Relaxed structures from a DFT study of an O vacancy holding one H in amorphous Ga-Sn-Zn oxide (Ga:Sn:Zn = 1:2:4)

They can include metastable forms and reference structures, such as a clean host or a free molecule. Learned potentials proposed many of the starting structures, and made any amorphous part.

A periodic cell (Ga10O95Sn20Zn40), relaxed in r2SCAN:
165
Lattice="12.7109 0 0 0 12.7109 0 0 0 12.7109" pbc="T T T"
Zn 1.328 2.708 0.239
O 9.531 0.478 0.295
O 1.873 11.316 0.274
O 12.295 3.617 0.408
Ga 3.364 9.244 0.412
O 11.495 11.136 0.45
Zn 11.474 0.481 0.451
O 1.315 6.126 0.531
O 4.292 7.573 0.459
O 6.976 12.232 0.577
Zn 5.724 1.167 0.825
Zn 3.157 5.823 1.012
Ga 2.428 0.197 1.054
O 0.416 0.871 1.232
O 5.798 3.086 1.28
O 9.869 8.352 1.315
O 8.592 4.358 1.396
Sn 0.339 10.165 1.365
O 11.26 6.145 1.455
O 1.832 8.866 1.497
Ga 10.099 10.186 1.458
Sn 5.663 10.976 1.535
O 6.541 6.574 1.585
O 4.4 12.598 1.615
Zn 8.3 7.287 1.673
O 1.963 3.827 1.825
Sn 0.227 4.996 1.757
Zn 8.454 0.13 1.9
O 6.799 9.297 1.877
O 4.163 9.691 2.218
Sn 5.219 7.868 2.424
Sn 7.271 3.368 2.559
Ga 9.906 4.969 2.623
O 7.227 1.374 2.7
O 11.608 9.615 2.659
O 9.15 11.197 2.716
O 2.374 0.966 2.775
O 3.794 6.405 2.816
O 1.113 11.296 2.859
Zn 11.135 7.763 3.012
O 11.436 4.044 3.082
Sn 0.416 0.538 3.256
O 11.119 0.627 3.348
Ga 2.374 2.845 3.348
O 9.42 6.611 3.338
Zn 2.512 9.916 3.396
Zn 7.666 9.987 3.505
Zn 4.039 0.329 3.583
O 0.661 5.909 3.574
O 6.183 11.458 3.577
O 8.97 3.553 3.828
O 4.126 2.267 4.014
Zn 10.592 2.376 3.988
O 0.669 2.465 4.044
O 6.383 4.182 4.198
O 5.748 8.469 4.304
Zn 10.052 11.972 4.339
Zn 6.72 0.443 4.406
Sn 2.491 6.407 4.384
Zn 0.05 4.204 4.632
O 2.641 4.351 4.562
O 3.528 11.401 4.55
O 2.847 8.416 4.66
O 8.572 0.383 4.931
Sn 4.577 3.949 5.025
O 8.595 9.406 5.031
Zn 5.191 10.341 4.997
Zn 9.363 7.567 5.112
O 11.323 8.007 5.137
O 0.782 0.071 5.207
Zn 8.034 4.387 5.334
O 4.364 5.933 5.635
Zn 5.973 7.03 5.555
O 7.895 6.24 5.699
Zn 11.722 9.792 5.904
O 0.976 10.017 5.935
O 10.702 1.893 6.044
Sn 2.247 11.681 6.11
O 10.919 11.662 6.086
O 6.4 1.446 6.182
Zn 12.128 6.652 6.248
O 1.417 6.778 6.172
O 11.995 4.69 6.32
Sn 8.478 1.503 6.533
Sn 12.214 0.62 6.69
Sn 2.246 8.585 6.651
Ga 7.831 9.433 6.688
O 6.218 10.531 6.689
O 8.699 3.444 6.913
O 4.407 3.517 6.923
O 3.492 0.359 7.04
O 3.394 10.296 7.117
Zn 10.647 3.544 7.193
O 9.323 7.949 7.249
O 6.655 8.024 7.238
O 0.636 2.113 7.438
Sn 4.902 1.73 7.639
Zn 3.719 5.627 7.588
Sn 8 6.554 7.706
Zn 5.102 9.081 7.737
O 1.029 12.146 7.735
Zn 0.523 3.957 7.799
O 3.693 7.645 7.803
O 6.438 5.391 7.894
O 8.48 0.196 7.987
O 11.341 9.999 8.044
O 8.473 10.275 8.194
Sn 10.006 11.543 8.212
Zn 2.038 1.153 8.333
O 11.714 6.85 8.316
O 11.254 0.384 8.435
Zn 6.964 11.57 8.36
O 1.834 5.138 8.474
O 1.361 8.767 8.53
Zn 0.437 10.476 8.592
Zn 10.492 8.42 8.742
Zn 3.957 11.514 8.71
O 5.562 0.146 8.873
Zn 0.844 6.864 8.884
O 6.354 2.64 9.012
O 11.469 3.985 9.039
O 3.484 2.125 9.151
O 8.938 5.781 9.254
Ga 10.744 5.684 9.4
O 4.264 5.133 9.467
O 4.599 9.742 9.52
Sn 6.116 4.52 9.565
Zn 3.045 8.393 9.682
O 2.845 12.187 10.143
Ga 6.393 1.201 10.213
Zn 11.811 0.09 10.255
O 10.074 11.584 10.346
Sn 2.527 4.864 10.446
O 1.988 6.809 10.514
O 0.142 11.117 10.481
O 6.966 11.128 10.469
O 10.26 8.455 10.701
O 8.063 0.948 10.811
Zn 3.481 1.237 10.856
O 1.121 3.516 10.872
Ga 5.747 9.837 10.958
O 11.55 5.828 11.095
Sn 11.81 3.669 11.175
O 6.601 8.214 11.156
Ga 1.878 11.04 11.162
O 11.528 1.598 11.347
Zn 11.228 10.138 11.312
O 9.768 3.726 11.355
O 2.434 9.261 11.416
O 6.562 4.908 11.464
Zn 8.437 8.556 11.495
O 5.33 1.729 11.601
Zn 9.483 1.923 11.652
Sn 8.419 11.87 11.668
O 3.593 4.698 12.144
Zn 1.234 7.667 12.135
Zn 8.476 4.859 12.166
Zn 5.112 3.632 12.337
O 8.848 6.724 12.37
Zn 6.001 6.831 12.374
O 2.721 1.502 12.543
Sn 10.818 7.239 12.459
O 12.301 8.654 12.471
O 8.97 10.202 12.547
O 4.812 10.349 12.47

A periodic cell (Ga10HO94Sn20Zn40, charge +1), relaxed in r2SCAN:
165
Lattice="12.7109 0 0 0 12.7109 0 0 0 12.7109" pbc="T T T"
Zn 1.893 3.252 0.084
O 9.459 0.554 0.212
O 1.76 11.402 0.241
Zn 11.41 0.459 0.337
O 12.621 3.635 0.361
O 1.435 6.115 0.441
Ga 3.396 9.339 0.448
O 11.412 11.101 0.409
O 4.323 7.666 0.472
Zn 4.906 1.475 0.757
O 9.695 8.456 0.907
H 6.989 12.106 0.908
Ga 2.033 0.338 1.016
Zn 3.255 5.894 1
O 0.233 0.838 1.28
O 5.72 3.167 1.261
O 11.272 6.126 1.283
Sn 0.281 10.13 1.333
O 8.59 4.4 1.359
Ga 10.039 10.168 1.449
O 1.87 8.955 1.512
O 6.588 6.658 1.581
Sn 5.692 11.075 1.644
Sn 0.283 5.094 1.744
Zn 8.443 7.163 1.653
Zn 8.463 0.073 1.812
O 4.465 12.661 1.762
O 2.079 4.002 1.923
O 6.772 9.34 1.887
O 4.187 9.761 2.268
Sn 7.275 3.367 2.486
Sn 5.242 7.936 2.482
O 11.531 9.431 2.535
Ga 9.987 4.957 2.569
O 2.257 0.974 2.748
O 7.421 1.398 2.709
O 9.095 11.169 2.737
O 3.844 6.467 2.827
O 0.965 11.272 2.866
O 11.603 4.254 3.049
O 9.585 6.665 3.231
Zn 11.669 7.611 3.202
Sn 0.272 0.524 3.29
O 0.652 6.464 3.289
O 10.97 0.518 3.378
Ga 2.283 2.899 3.392
Zn 2.472 9.97 3.375
Zn 3.901 0.375 3.611
Zn 7.61 9.894 3.576
O 6.236 11.448 3.699
O 9.026 3.605 3.761
O 4.014 2.326 4.008
O 0.64 2.402 4.053
Zn 9.964 1.954 4.208
O 6.399 4.091 4.184
Zn 6.809 0.463 4.338
Sn 2.419 6.505 4.309
O 5.845 8.507 4.337
Zn 9.926 11.853 4.4
O 2.58 4.475 4.555
O 3.47 11.426 4.563
O 2.902 8.484 4.669
Zn 12.2 3.673 4.809
Sn 4.535 4.016 4.969
Zn 9.438 7.603 4.98
Zn 5.127 10.366 5.025
O 8.63 0.681 5.116
O 8.667 9.449 5.077
O 0.693 0.012 5.21
O 11.375 7.997 5.2
Zn 8.07 4.408 5.264
O 4.441 5.964 5.616
O 8.017 6.271 5.612
Zn 6.043 7.029 5.557
O 11.052 2.12 5.885
Zn 11.71 9.773 5.969
O 0.957 9.996 5.978
O 6.163 1.338 6.109
O 1.44 6.82 6.137
O 10.829 11.649 6.103
Sn 2.178 11.68 6.118
Zn 12.17 6.619 6.292
O 11.963 4.698 6.393
Sn 12.226 0.687 6.694
Sn 2.285 8.597 6.659
Ga 7.896 9.33 6.743
O 6.215 10.397 6.674
Sn 8.015 1.595 6.809
O 8.737 3.41 6.861
O 4.403 3.54 6.878
O 3.295 0.446 6.98
O 3.379 10.345 7.138
Zn 10.663 3.456 7.317
O 6.71 7.92 7.287
O 9.353 7.974 7.285
O 0.656 2.111 7.545
Zn 3.792 5.646 7.522
Sn 4.72 1.711 7.593
Sn 8.114 6.476 7.641
O 6.614 5.203 7.687
Zn 0.604 3.978 7.756
O 3.743 7.667 7.803
Zn 5.174 9.02 7.783
O 0.935 12.137 7.755
O 8.348 0.141 8.033
O 11.318 9.992 8.036
Sn 9.973 11.541 8.092
O 8.412 10.296 8.241
Zn 6.837 11.539 8.169
O 11.112 0.477 8.35
O 11.781 6.87 8.336
O 1.932 5.176 8.405
Zn 1.976 1.085 8.46
O 1.42 8.773 8.557
Zn 0.426 10.427 8.563
O 5.411 0.06 8.74
Zn 3.885 11.454 8.73
O 6.444 2.381 8.766
Zn 10.511 8.402 8.786
Zn 0.907 6.875 8.919
O 11.582 3.93 9.066
O 9.062 5.63 9.134
O 3.448 2.185 9.16
Sn 6.255 4.286 9.327
O 4.46 5.099 9.394
Ga 10.857 5.629 9.38
O 4.671 9.78 9.549
Zn 3.122 8.422 9.701
Zn 11.853 0.137 10.106
O 2.785 12.265 10.126
Ga 6.379 0.92 10.168
O 10.164 11.557 10.231
Sn 2.696 4.861 10.313
O 0.155 11.152 10.429
O 2.159 6.809 10.481
O 6.812 11.564 10.582
O 8.132 1.091 10.693
O 10.291 8.531 10.723
O 1.294 3.513 10.774
Zn 3.486 1.275 10.855
O 11.711 5.86 11.026
Ga 5.77 10.065 11.009
Sn 11.991 3.649 11.197
O 6.796 4.524 11.191
O 6.72 8.503 11.187
Ga 1.866 11.065 11.152
O 11.568 1.574 11.297
Zn 11.375 10.112 11.27
O 9.979 3.803 11.417
O 2.49 9.322 11.428
Sn 8.624 12.003 11.427
O 5.346 1.68 11.49
Zn 9.506 2.05 11.585
Zn 8.547 8.705 11.748
O 3.585 4.524 12.128
Zn 8.53 4.833 12.081
Zn 1.316 7.661 12.084
Zn 5.347 3.772 12.206
O 8.859 6.669 12.236
Sn 10.857 7.222 12.356
O 12.39 8.654 12.42
Zn 6.156 7.319 12.52
O 4.818 10.497 12.53
O 8.723 10.495 12.621
O 2.901 1.568 12.679

A periodic cell (Ga10HO94Sn20Zn40, charge +1), relaxed in HSE06:
165
Lattice="12.7109 0 0 0 12.7109 0 0 0 12.7109" pbc="T T T"
Zn 1.902 3.287 0.082
O 9.441 0.55 0.183
O 1.707 11.437 0.244
Zn 11.389 0.464 0.335
O 12.625 3.669 0.356
O 11.411 11.107 0.411
O 1.44 6.131 0.462
O 4.31 7.671 0.493
Ga 3.398 9.338 0.469
Zn 4.899 1.458 0.74
O 9.683 8.461 0.898
H 6.98 12.075 0.901
Ga 1.969 0.382 0.989
Zn 3.252 5.906 1.025
O 0.194 0.871 1.297
O 5.732 3.15 1.256
O 11.302 6.182 1.314
Sn 0.271 10.154 1.339
O 8.581 4.394 1.373
Ga 10.039 10.166 1.438
O 1.863 9.001 1.526
O 6.573 6.674 1.583
Zn 8.448 7.131 1.638
Sn 0.282 5.109 1.749
Sn 5.686 11.065 1.663
Zn 8.446 0.056 1.782
O 4.505 12.666 1.788
O 2.062 4.012 1.932
O 6.758 9.343 1.898
O 4.19 9.752 2.284
Sn 7.27 3.357 2.483
Sn 5.244 7.938 2.495
O 11.53 9.43 2.516
Ga 9.971 4.936 2.594
O 2.243 0.983 2.722
O 7.445 1.402 2.704
O 9.104 11.167 2.728
O 3.842 6.488 2.849
O 0.931 11.287 2.874
O 11.603 4.265 3.044
O 9.555 6.638 3.228
Zn 11.672 7.603 3.177
Sn 0.275 0.53 3.296
O 0.669 6.456 3.301
O 10.986 0.524 3.384
Ga 2.277 2.91 3.394
Zn 2.461 9.974 3.378
Zn 3.866 0.373 3.602
Zn 7.617 9.904 3.575
O 6.238 11.438 3.705
O 9.017 3.599 3.764
O 3.997 2.336 4.003
O 0.647 2.398 4.061
Zn 9.965 1.951 4.201
O 6.386 4.067 4.173
Zn 6.827 0.454 4.32
Sn 2.421 6.511 4.321
O 5.832 8.486 4.342
Zn 9.948 11.86 4.385
O 2.59 4.489 4.557
O 3.453 11.418 4.564
O 2.891 8.483 4.685
Zn 12.203 3.673 4.807
Sn 4.529 4.008 4.973
Zn 9.434 7.585 4.974
Zn 5.123 10.351 5.016
O 8.643 0.67 5.101
O 8.649 9.413 5.076
O 0.691 0.01 5.213
O 11.371 7.985 5.188
Zn 8.05 4.395 5.266
O 4.456 5.94 5.631
O 8.028 6.25 5.645
Zn 6.053 7.017 5.569
O 11.044 2.111 5.887
Zn 11.719 9.762 5.963
O 0.966 10.005 6
O 6.193 1.304 6.117
O 1.45 6.838 6.148
O 10.833 11.64 6.099
Sn 2.183 11.688 6.122
Zn 12.179 6.621 6.292
O 11.956 4.7 6.392
Sn 12.226 0.688 6.682
Sn 2.297 8.612 6.664
Ga 7.9 9.306 6.745
O 6.208 10.363 6.67
Sn 8.043 1.578 6.779
O 3.298 0.49 6.898
O 8.731 3.387 6.858
O 4.445 3.507 6.866
O 3.372 10.366 7.149
Zn 10.664 3.457 7.316
O 6.72 7.902 7.301
O 9.344 7.97 7.302
O 0.627 2.132 7.515
Zn 3.789 5.654 7.528
Sn 4.742 1.684 7.579
O 6.63 5.204 7.735
Sn 8.12 6.469 7.66
O 0.955 12.165 7.748
Zn 0.59 3.998 7.77
O 3.741 7.678 7.798
Zn 5.192 9.001 7.81
O 8.373 0.144 8.006
O 11.325 9.995 8.033
Sn 9.985 11.534 8.076
Zn 6.849 11.559 8.092
O 8.418 10.315 8.209
O 11.126 0.456 8.331
O 11.796 6.873 8.345
Zn 1.993 1.137 8.37
O 1.934 5.182 8.419
Zn 0.434 10.447 8.549
O 1.438 8.792 8.557
O 5.418 0.034 8.72
O 6.416 2.364 8.779
Zn 10.522 8.403 8.784
Zn 3.892 11.428 8.761
Zn 0.929 6.895 8.897
O 3.465 2.134 9.134
O 11.585 3.939 9.081
O 9.094 5.646 9.129
Sn 6.222 4.253 9.327
O 4.44 5.07 9.396
Ga 10.877 5.64 9.395
O 4.684 9.759 9.572
Zn 3.119 8.44 9.715
Zn 11.85 0.135 10.097
Ga 6.369 0.897 10.166
O 10.155 11.561 10.213
O 2.81 12.22 10.158
Sn 2.686 4.894 10.329
O 0.155 11.149 10.423
O 2.157 6.824 10.485
O 6.799 11.579 10.617
O 8.129 1.076 10.661
O 10.301 8.522 10.729
Zn 3.478 1.246 10.843
O 1.289 3.553 10.776
O 11.702 5.862 11.05
Ga 5.773 10.075 11.032
Sn 11.989 3.658 11.205
O 6.789 4.499 11.171
O 6.726 8.519 11.211
Ga 1.852 11.058 11.171
O 11.58 1.58 11.287
Zn 11.373 10.114 11.273
O 9.989 3.792 11.429
Sn 8.624 12.001 11.406
O 5.334 1.661 11.482
Zn 9.514 2.034 11.528
O 2.485 9.327 11.459
Zn 8.559 8.701 11.752
O 3.586 4.542 12.125
Zn 8.53 4.825 12.07
Zn 1.309 7.671 12.097
Zn 5.345 3.768 12.211
O 8.885 6.654 12.255
Sn 10.862 7.23 12.37
O 12.384 8.662 12.43
Zn 6.132 7.347 12.534
O 4.818 10.489 12.555
O 8.741 10.506 12.601
O 2.881 1.579 12.665

A periodic cell (Ga10O95Sn20Zn40), relaxed in HSE06:
165
Lattice="12.7109 0 0 0 12.7109 0 0 0 12.7109" pbc="T T T"
Zn 1.731 3.154 0.051
O 9.506 0.47 0.266
O 1.81 11.352 0.269
Zn 11.431 0.47 0.425
O 12.484 3.629 0.372
Ga 3.369 9.225 0.424
O 11.482 11.107 0.439
O 4.277 7.543 0.469
O 1.315 6.144 0.56
O 6.977 12.211 0.563
Zn 5.706 1.161 0.819
Ga 2.158 0.311 0.984
Zn 3.147 5.846 1.045
O 0.311 0.776 1.303
O 5.813 3.089 1.268
O 9.864 8.338 1.301
O 8.569 4.379 1.424
O 11.256 6.122 1.444
Sn 0.332 10.194 1.378
Ga 10.096 10.168 1.449
O 1.819 8.902 1.484
Sn 5.647 10.988 1.544
O 6.533 6.609 1.607
O 4.44 12.604 1.622
Zn 8.32 7.249 1.692
Sn 0.225 5 1.773
Zn 8.441 0.109 1.877
O 2.035 3.927 1.882
O 6.769 9.318 1.893
O 4.157 9.679 2.221
Sn 5.217 7.889 2.452
Sn 7.266 3.359 2.562
Ga 9.905 4.956 2.638
O 11.604 9.6 2.637
O 2.333 0.988 2.723
O 7.253 1.383 2.699
O 9.161 11.192 2.711
O 3.8 6.434 2.846
O 1.079 11.286 2.901
Zn 11.146 7.756 3.01
O 11.442 4.038 3.068
Sn 0.398 0.532 3.3
O 9.44 6.605 3.342
O 11.119 0.633 3.416
Ga 2.365 2.85 3.352
Zn 2.504 9.925 3.398
Zn 3.982 0.311 3.507
Zn 7.666 10.012 3.505
O 0.662 5.911 3.582
O 6.188 11.458 3.596
O 8.968 3.561 3.828
O 4.088 2.267 4.018
Zn 10.571 2.373 4.018
O 0.671 2.469 4.041
O 6.366 4.138 4.197
O 5.732 8.468 4.321
Zn 6.738 0.447 4.4
Sn 2.487 6.408 4.394
Zn 10.046 11.975 4.354
Zn 0.053 4.203 4.639
O 2.631 4.364 4.591
O 3.512 11.413 4.557
O 2.83 8.41 4.662
O 8.58 0.397 4.946
Sn 4.559 3.936 5.023
O 8.569 9.39 5.035
Zn 5.192 10.363 5.009
Zn 9.363 7.57 5.116
O 11.322 8.007 5.142
O 0.79 0.087 5.234
Zn 8.01 4.364 5.342
O 4.381 5.915 5.629
Zn 5.985 7.025 5.557
O 7.904 6.22 5.708
Zn 11.736 9.79 5.912
O 0.988 10.029 5.95
O 10.7 1.878 6.079
Sn 2.252 11.689 6.117
O 10.926 11.658 6.103
O 6.412 1.421 6.206
Zn 12.128 6.647 6.249
O 1.415 6.805 6.171
O 11.981 4.685 6.324
Sn 8.477 1.486 6.551
Sn 2.258 8.6 6.641
Sn 12.212 0.615 6.705
Ga 7.827 9.423 6.694
O 6.216 10.513 6.713
O 8.693 3.417 6.908
O 4.445 3.496 6.912
O 3.499 0.367 7.028
O 3.396 10.305 7.112
Zn 10.641 3.529 7.214
O 6.669 8.006 7.248
O 9.323 7.937 7.253
O 0.615 2.121 7.435
Sn 4.915 1.714 7.633
Zn 3.75 5.647 7.568
Sn 8.013 6.545 7.701
O 1.043 12.16 7.734
Zn 0.502 3.967 7.82
O 3.694 7.657 7.781
Zn 5.115 9.067 7.75
O 6.455 5.394 7.911
O 8.505 0.185 7.99
O 11.347 9.994 8.051
O 8.492 10.273 8.179
Sn 10.018 11.53 8.217
Zn 2.052 1.195 8.281
O 11.72 6.834 8.333
O 11.265 0.356 8.44
O 1.86 5.155 8.422
Zn 6.982 11.567 8.367
O 1.382 8.781 8.517
Zn 0.443 10.487 8.582
Zn 10.498 8.409 8.738
Zn 3.958 11.506 8.709
Zn 0.862 6.886 8.845
O 5.567 0.144 8.87
O 6.353 2.638 9.018
O 3.507 2.108 9.137
O 11.461 3.974 9.061
O 8.956 5.763 9.228
Ga 10.755 5.672 9.422
O 4.293 5.155 9.477
O 4.605 9.731 9.527
Sn 6.128 4.506 9.555
Zn 3.044 8.415 9.681
Ga 6.381 1.198 10.213
O 2.863 12.144 10.161
Zn 11.814 0.073 10.258
O 10.066 11.575 10.345
Sn 2.536 4.898 10.362
O 1.993 6.816 10.497
O 0.145 11.104 10.476
O 6.968 11.116 10.47
O 10.257 8.431 10.699
O 8.048 0.926 10.794
Zn 3.492 1.186 10.838
O 1.115 3.581 10.755
Ga 5.745 9.841 10.967
O 11.539 5.809 11.117
Sn 11.831 3.655 11.208
O 6.606 8.224 11.158
Ga 1.869 11.024 11.175
O 11.524 1.595 11.336
Zn 11.226 10.117 11.312
O 9.802 3.715 11.42
O 2.434 9.257 11.437
O 6.541 4.873 11.451
Zn 8.447 8.554 11.499
O 5.315 1.723 11.594
Zn 9.486 1.898 11.578
Sn 8.412 11.859 11.666
O 3.432 4.526 12.144
Zn 1.222 7.665 12.136
Zn 8.474 4.844 12.181
Zn 5.109 3.641 12.329
O 8.846 6.711 12.372
Zn 6.03 6.894 12.412
O 2.646 1.526 12.479
Sn 10.812 7.226 12.462
O 12.283 8.626 12.464
O 8.966 10.2 12.54
O 4.815 10.319 12.486

A periodic cell (Ga10O95Sn20Zn40), relaxed in r2SCAN:
165
Lattice="12.7109 0 0 0 12.7109 0 0 0 12.7109" pbc="T T T"
Zn 1.771 3.193 0.069
O 9.532 0.505 0.254
O 1.85 11.362 0.255
Zn 11.451 0.451 0.388
O 12.525 3.597 0.386
O 1.361 6.063 0.398
O 4.353 7.596 0.412
Ga 3.399 9.275 0.356
O 11.476 11.093 0.466
O 6.989 12.279 0.56
Zn 5.718 1.179 0.746
Ga 2.16 0.319 1.005
Zn 3.186 5.912 0.971
O 9.802 8.349 1.124
O 5.895 3.07 1.235
O 0.302 0.756 1.303
O 11.222 6.023 1.267
O 1.845 8.821 1.324
Sn 0.348 10.126 1.334
O 8.631 4.433 1.426
Ga 10.109 10.113 1.474
Sn 5.657 11.039 1.541
O 6.601 6.616 1.61
O 4.474 12.671 1.649
Sn 0.258 5.063 1.75
Zn 8.427 7.168 1.716
O 6.765 9.353 1.823
Zn 8.501 0.071 1.854
O 2.045 3.975 1.899
O 4.141 9.728 2.197
Sn 5.245 7.924 2.397
Sn 7.335 3.386 2.546
Ga 10.038 4.981 2.604
O 11.63 9.468 2.6
O 2.315 0.97 2.745
O 7.423 1.403 2.74
O 9.14 11.139 2.732
O 3.823 6.472 2.785
O 1.091 11.224 2.876
O 11.626 4.226 3.101
Sn 0.347 0.484 3.297
O 0.641 6.47 3.264
O 9.63 6.652 3.327
Zn 11.673 7.647 3.257
O 11.04 0.473 3.42
Ga 2.312 2.883 3.364
Zn 2.554 10 3.424
Zn 3.993 0.389 3.528
Zn 7.622 9.903 3.5
O 6.245 11.471 3.608
O 9.061 3.573 3.813
O 4.051 2.332 4.006
O 0.678 2.375 4.054
Zn 10.032 1.924 4.199
O 6.417 4.113 4.207
Zn 6.808 0.453 4.349
Sn 2.416 6.501 4.276
O 5.838 8.534 4.268
Zn 9.977 11.792 4.41
O 2.588 4.472 4.515
O 2.908 8.473 4.645
O 3.547 11.474 4.573
Zn 12.259 3.638 4.843
Sn 4.539 4.029 4.963
Zn 9.451 7.618 5.046
O 8.659 9.472 5.031
Zn 5.203 10.412 5.016
O 8.654 0.62 5.081
O 0.758 0.02 5.229
Zn 8.095 4.408 5.295
O 11.401 8.02 5.255
Zn 6.019 7.06 5.497
O 4.431 5.976 5.593
O 7.963 6.263 5.627
O 11.047 2.077 5.926
O 0.994 10.012 5.927
Zn 11.751 9.798 6.02
O 1.436 6.806 6.099
Sn 2.236 11.68 6.132
O 10.864 11.659 6.142
O 6.205 1.397 6.157
Zn 12.172 6.591 6.301
O 11.974 4.67 6.407
Sn 2.271 8.585 6.63
Sn 12.249 0.644 6.72
Ga 7.873 9.423 6.687
O 6.244 10.524 6.695
Sn 8.102 1.544 6.762
O 8.722 3.397 6.883
O 4.353 3.563 6.869
O 3.401 0.361 7.111
O 3.409 10.305 7.113
O 6.684 8.011 7.203
O 9.342 7.972 7.235
Zn 10.652 3.446 7.318
Zn 3.761 5.645 7.524
Sn 4.748 1.779 7.647
O 0.692 2.076 7.562
Sn 8.045 6.544 7.638
Zn 5.131 9.068 7.718
Zn 0.574 3.936 7.829
O 6.501 5.345 7.798
O 3.721 7.658 7.781
O 0.969 12.102 7.755
O 8.377 0.173 8.083
O 11.333 10.004 8.082
O 8.475 10.275 8.202
Sn 9.988 11.558 8.203
O 11.725 6.846 8.337
O 11.163 0.467 8.402
O 1.875 5.192 8.414
Zn 6.899 11.505 8.4
Zn 1.99 1.044 8.525
O 1.378 8.76 8.507
Zn 0.432 10.436 8.633
Zn 3.954 11.518 8.71
O 5.507 0.178 8.84
Zn 10.483 8.408 8.759
O 6.393 2.626 8.9
Zn 0.843 6.885 8.928
O 11.494 3.934 9.071
O 3.446 2.209 9.186
O 8.961 5.685 9.157
O 4.358 5.171 9.434
Ga 10.766 5.636 9.388
Sn 6.205 4.52 9.499
O 4.641 9.777 9.493
Zn 3.078 8.42 9.654
O 2.781 12.271 10.09
Zn 11.796 0.115 10.204
Ga 6.395 1.2 10.154
Sn 2.599 4.9 10.348
O 10.07 11.614 10.325
O 2.069 6.842 10.496
O 0.123 11.151 10.48
O 6.929 11.213 10.459
O 10.243 8.475 10.692
O 8.059 1.01 10.793
O 1.178 3.572 10.756
Zn 3.508 1.273 10.876
O 11.595 5.827 11.047
Ga 5.761 9.875 10.958
O 6.637 8.272 11.138
Ga 1.863 11.087 11.148
Sn 11.89 3.67 11.22
O 11.55 1.599 11.329
O 2.476 9.332 11.347
Zn 11.212 10.146 11.319
O 9.843 3.745 11.393
O 6.6 4.866 11.416
O 5.343 1.765 11.542
Zn 9.514 1.946 11.606
Zn 8.459 8.609 11.608
Sn 8.417 11.925 11.64
O 3.504 4.537 12.141
Zn 1.264 7.693 12.136
Zn 8.51 4.833 12.171
Zn 5.184 3.685 12.313
O 8.815 6.693 12.28
Zn 6.149 6.915 12.402
Sn 10.814 7.225 12.398
O 12.309 8.647 12.405
O 2.692 1.556 12.531
O 8.952 10.284 12.545
O 4.82 10.409 12.454
